bare Mo(110) versus amorphous SiO2 with 4.1 OH per nm², initial uptake of bis(diethylamino)silane with no inhibitor, precursor at 10 Pa
functional: transition-state theory on optB88-vdW//r2SCAN+rVV10 (no better than guessing on published processes)
remark: r2SCAN+rVV10 missed its lab check on sticking probabilities; first steps on ideal surfaces, not a film's selectivity; one patch of a glass that a learned potential made; the reference surface relaxed to a lower form; the slab has a lower form; this approach missed its lab check on selectivity; uptake on Mo(110) may be too high
log10[uptake rate on Mo(110) / uptake rate on SiO<sub>2</sub>] at 150 °C: 0.0
log10[uptake rate on Mo(110) / uptake rate on SiO<sub>2</sub>] at 250 °C: 0.0
log10[uptake rate on Mo(110) / uptake rate on SiO<sub>2</sub>] at 350 °C: 0.3